tetragonal Ba2Sr4Bi3O2 (I4/mmm, tetragonal) by r2SCAN+rVV10 -> interband contribution to ε2 at 0.5 eV 22, interband contribution to ε2 at 0.75 eV 5.4, interband contribution to ε2 at 1 eV 2.5, interband contribution to ε2 at 1.25 eV 1.3, interband contribution to ε2 at 1.5 eV 0.51, interband contribution to ε2 at 2 eV 0.57